First-principles data

bare rutile SnO2(110), top Sn atom (originally bonded to 5 O) carrying 2 CF3COO (the surface has 2 H on its O atoms), 1.29 nm² cell | r2SCAN+rVV10 (remark: a state may be metastable; sensitive to the slab's thickness) | Bader charge of the Sn atom 2.58 e | Q_Bader(ligands, total) -1.37 e | Δz(Sn), outward positive 0.81 Å | shortest Sn–surface bond length 2.04 Å | residual coordination number of the Sn atom to the surface 4
AlSb (F-43m), Sn on Sb's site | r2SCAN+rVV10 | Bader charge on Sn for defect charge state q = -1 -1.95 e
zinc-blende InP (F-43m, No. 216), Sn on the P site (Sn_P) | r2SCAN+rVV10 (remark: this charge state isn't settled) | Bader charge on Sn for defect charge state q = +1 -0.17 e